| crystal | space group | method | remark | energy relative to the composition-weighted average of In₃AlO₆ and Ga₃AlO₆ in their R3̄ forms [meV per atom] |
|---|---|---|---|---|
| InGa₂AlO₆ | P1 | DFT-LDA | doubtful: it includes the strain energy of another functional's geometry | 24.83 |